DFT results

PET-MAD, on structures that it relaxed and DFT didn't run on Re2RuOs2 in Ama2, (100) face (remark: on (100), nearest to Os and Re) finished: MLIP energy of adjacent coadsorbed N2 fragments (MLIP-relaxed structures) = -2.55 eV